DFT results

## tetragonal Ag2AlBO4 (space group I-4)
LDA results
average electron effective mass: 0.39 m₀

## tetragonal InGaAl2P4 (space group I-4), Si incorporated on the Al sublattice (Si_Al) (site 2 of 2), on 1 of 10 sublattice sites
r²SCAN results
substitutional energy: 2.3 eV

## tetragonal ordered In0.875Ga0.125As (space group I-4m2)
HSE06 results
computed width of the largest electronic gap close to EF: 0.404 eV
computed energy gap between occupied and unoccupied states: 0.404 eV

## LaZnSi (space group I41md)
PBEsol results
C33: 177.3 GPa
C44: 62.01 GPa
νH: 0.212
longitudinal sound velocity vl (polycrystalline): 5.206 km/s
S-wave velocity of the polycrystalline material: 3.148 km/s
θD from elastic constants: 371.6 K

## tetragonal Zr2PtPdCu2In2 (space group P-4m2), neutral Zr antisite on the Pt site (Zr_Pt), 32-atom cell, chemical potentials of the pure elements
PBEsol results
formation enthalpy: 3.2 eV

## tetragonal KAuTe2 (space group P4/mbm)
PET-OMAD-S (machine-learned potential) results
remark: without LO-TO splitting
highest phonon wavenumber at q = 0 (without LO–TO splitting): 178 cm⁻¹

## orthorhombic Au5Ag6Sn (001) (space group Immm), 18.4-Å-thick slab
r²SCAN results
average nearest-neighbor distance ⟨dNN⟩: 2.873 Å
film thickness t from the outermost nuclear positions: 16.63 Å
minimum interatomic distance: 2.831 Å

## orthorhombic LiCNS (010) (space group Pnma), 9.1-Å-thick slab
r²SCAN results
computed lowest direct bandgap: 4.184 eV

## GeSi9C2 (space group Pmm2), neutral Si vacancy (site 9 of 9), 48-atom cell
HSE06 results
electronic density of states near the Fermi level (within about 0.4 eV): 0.075 states/eV per atom

## monoclinic Ag5Al6 (space group C2/m)
PET-OMat-S (machine-learned potential) results
V/N: 17 A^3/atom

## triclinic In8GaSi (space group P1)
OFR2 results
computed energy gap: 0.0 eV

## monoclinic Ba2In2O5 (001) (space group C2/m), 17.8-Å-thick slab
r²SCAN results
ionisation energy: 4.9 eV

## tetragonal Au6Cu (space group P4/mmm), neutral interstitial C atom (C_i), 28 atoms per supercell
r2SCAN+D3(BJ) results
electronic density of states near the Fermi level (within about 0.4 eV): 0.276 states/eV per atom

## monoclinic Sr2AuIn3 (010) (space group Cm), 7.3-Å-thick slab
r²SCAN results
electronic density of states near the Fermi level (within about 0.2 eV): 0.669 states/eV per atom

## hexagonal BaNi2Ge (space group P63/mmc)
PBEsol results
C33: 110.0 GPa
C44: 12.16 GPa
νH: 0.327
longitudinal sound velocity vl (polycrystalline): 4.116 km/s
S-wave velocity of the polycrystalline material: 2.085 km/s
θD from elastic constants: 256.6 K

## orthorhombic Ga5AlN6 (space group C222), neutral N vacancy defect (Vac_N) (next to 4 Ga), 24-atom cell, chemical potentials of the pure elements
PBEsol+D3 results
remark: doubtful: it includes the strain energy of another functional's geometry
formation enthalpy: 4.1 eV

## monoclinic HfTa6Mo2 (space group C2/m)
r2SCAN+SOC results
remark: doubtful: it includes the strain energy of another functional's geometry
ΔHf: -0.1 eV per atom

## orthorhombic K2Ni3Se4 (010) (space group Fddd), 7.8-Å-thick slab
r2SCAN+rVV10 results
remark: doubtful: it includes the strain energy of another functional's geometry
surface formation energy: 0.9 J m-2

## CrCo3, (0001) film, t ≈ 8 Å, outermost Co atoms replaced with Ir
PBEsol+SOC results
electronic density of states near the Fermi level (within about 0.2 eV): 1.161 states/eV per atom
maximum absolute m_orb over all atomic sites: 0.011 μ_B

## orthorhombic YCoGe2 (001) (space group Cmcm), 6.1-Å-thick slab
SevenNet-l3i5 (machine-learned potential) results
surface formation energy: 1.1 J m-2

## orthorhombic Sr3CaAu8Al4 (space group Imm2)
PET-OMat-S (machine-learned potential) results
S-wave velocity of the polycrystalline material: 1.703 km/s
θD from elastic constants: 197.1 K

## orthorhombic ZrCoSi (010) (space group Pnma), 7.6-Å-thick slab
SG4 results
electronic density of states near the Fermi level (within about 0.2 eV): 0.885 states/eV per atom

## RbSrSb (space group P4/nmm)
PBEsol results
compression modulus: 16 GPa

## rhombohedral SrTl2O2 (space group R-3m)
MACE-MPA-0+D3(BJ) (machine-learned potential) results
modulus of rigidity (Hill average): 9.76 GPa
Hill-averaged Young's modulus: 25.67 GPa
C11: 78.20 GPa
C12: 31.43 GPa
C13: 11.31 GPa
C33: 15.58 GPa